crystal  case  functional  cation relaxation energy (E_relaxed − E_neutral geometry) [eV]  energy of the optimised anion relative to the vertically formed anion [eV]
gaseous InMeCl  name: chloro(methyl)indium  ωB97M-V//ωB97X-D3(BJ)  -1.10  -0.41